PBEsol + non-self-consistent spin-orbit coupling on rescaled r2SCAN geometries gives an unsupported 2.39-nm-thick nanosheet with (0001) faces, made of Mo1 P1 (No. 187) (15 atomic layers, Mo-terminated on both sides, T = 300 K, transport along [1-100]) (remark: not checked against measurements) a conductance per unit width in the ballistic limit (Fermi energy shifted by -0.2 eV) of 19.4 G₀/nm, a conductance per unit width in the ballistic limit (Fermi energy shifted by -0.1 eV) of 19.3 G₀/nm, a conductance per unit width in the ballistic limit (Fermi energy shifted by +0.1 eV) of 18.2 G₀/nm and a conductance per unit width in the ballistic limit (Fermi energy shifted by +0.2 eV) of 17.3 G₀/nm.
PBEsol + non-self-consistent spin-orbit coupling on rescaled r2SCAN geometries gives an unsupported 1.09-nm-thick nanosheet with (110) faces, made of Ir (No. 225) (8-atomic-layer slab, ordered N adsorption on the top side at a coverage of 9.5 × 10¹⁴ atoms/cm², conduction along [1-10] at 300 K) (remark: not checked against measurements) a conductance per unit width in the ballistic limit of 18.6 G₀/nm, a specific ballistic conductance Gb/A of 1.33 ×10¹⁵ S/m², a bulk-normalized ballistic conductance per area of 0.684 and a (σ/τ)/(σ/τ)_bulk at equal constant τ of 0.437.
RPBE on rescaled r2SCAN geometries predicts that an unsupported 1.12-nm-thick nanosheet with (110) faces, made of Mo (No. 229) (5-atomic-layer slab, ordered Cl adsorption on the top side at a coverage of 7.1 × 10¹⁴ atoms/cm², conduction along [001] at 300 K) (remark: not checked against measurements; the adsorbed atoms are so close that they probably repel and overlap) has a conductance per unit width in the ballistic limit (Fermi energy shifted by -0.2 eV) of 15.1 G₀/nm, a conductance per unit width in the ballistic limit (Fermi energy shifted by -0.1 eV) of 14.2 G₀/nm, a conductance per unit width in the ballistic limit (Fermi energy shifted by +0.1 eV) of 14.2 G₀/nm and a conductance per unit width in the ballistic limit (Fermi energy shifted by +0.2 eV) of 15.5 G₀/nm.
RPBE on rescaled r2SCAN geometries gives an unsupported 0.74-nm-thick nanosheet with (111) faces, made of Al1 Ni1 (No. 221) (conduction along [10-1] at 300 K, ordered array of 7.1 hydrogen adatoms per nm² on the upper face of 9 atomic layers ending in aluminum on both sides) (remark: not checked against measurements) a conductance per unit width in the ballistic limit (Fermi energy shifted by -0.2 eV) of 7.26 G₀/nm, a conductance per unit width in the ballistic limit (Fermi energy shifted by -0.1 eV) of 6.77 G₀/nm, a conductance per unit width in the ballistic limit (Fermi energy shifted by +0.1 eV) of 7.16 G₀/nm and a conductance per unit width in the ballistic limit (Fermi energy shifted by +0.2 eV) of 7.18 G₀/nm.
PBEsol on rescaled r2SCAN geometries gives an unsupported 1.39-nm-thick nanosheet with (110) faces, made of Cu (No. 225) (11 ML, T = 300 K, I ∥ [1-10]) (remark: not checked against measurements) a conductance per unit width in the ballistic limit of 21.3 G₀/nm, a specific ballistic conductance Gb/A of 1.19 ×10¹⁵ S/m², a bulk-normalized ballistic conductance per area of 1.01 and a (σ/τ)/(σ/τ)_bulk at equal constant τ of 0.985.